Q: What does PBEsol ΔSCF on r²SCAN+rVV10 geometries give for a surface Hf atom (bonded to 7 O and F; 5.5 Å below the adsorbate-free surface's top heavy atom) beside intact adsorbed InMe3 on fluorinated monoclinic HfO$_2$($\bar{1}$11) surface (18.3 F/nm²) (surface coverage 0.76 nm⁻²) (remark: its lab check passed, but had no case like this; the surface is metastable, as it has a lower form; partly dissociated, with a bond stretched by over 18%; its calibration, in a metal, may not carry over; at best metastable, as a reacted form is lower; a bond of the surface opens; less sure for a transition metal in a compound)?
A: The Hf 4f7/2 binding energy (referenced to the vacuum level of the adsorbate-free surface, calibrated to one measured line) is 23.33 eV.